Calculated properties

Mg5 Zn4 (P6₃/mcm, no. 193) by r2SCAN meta-GGA => permittivity at 633 nm (ε1) -32, permittivity at 633 nm (ε2) 15
Pd1 Pt5 Zn2 (Pbam, no. 55) by r2SCAN meta-GGA => permittivity at 633 nm (ε1) -8.0, permittivity at 633 nm (ε2) 25
Mg1 Rh2 (P6₃/mmc, no. 194) by r2SCAN meta-GGA => permittivity at 633 nm (ε1) -6.1, permittivity at 633 nm (ε2) 22
B2 Ca3 Pd1 Pt6 (R3̄m, no. 166) by r2SCAN meta-GGA => permittivity at 633 nm (ε1) -8.7, permittivity at 633 nm (ε2) 17
Bi5 Te1 Y6 (C2/m, no. 12) by r2SCAN+rVV10 => permittivity at 633 nm (ε1) 12, permittivity at 633 nm (ε2) 12
WCrSi2 (P4mm) by r2SCAN meta-GGA => permittivity at 633 nm (ε1) 7.8, permittivity at 633 nm (ε2) 28
Al1 Pt1 Y4 (F4̄3m, no. 216) by r2SCAN meta-GGA => permittivity at 633 nm (ε1) 2.3, permittivity at 633 nm (ε2) 19
MnFe2AuN (P4/mmm) by r2SCAN meta-GGA => permittivity at 633 nm (ε1) 4.1, permittivity at 633 nm (ε2) 19
Ni4 P3 Y1 (P4/mmm, no. 123) by r2SCAN meta-GGA => permittivity at 633 nm (ε1) 1.8, permittivity at 633 nm (ε2) 15
Co9 V2 Zn1 (P4/mmm, no. 123) by r2SCAN meta-GGA => permittivity at 633 nm (ε1) -9.5, permittivity at 633 nm (ε2) 41
Ag1 S1 (Cmcm, no. 63) by r2SCAN meta-GGA => permittivity at 633 nm (ε1) 4.4, permittivity at 633 nm (ε2) 3.7
Ni4 Pd1 Pt4 (I4/mmm, no. 139) by r2SCAN meta-GGA => permittivity at 633 nm (ε1) -18, permittivity at 633 nm (ε2) 24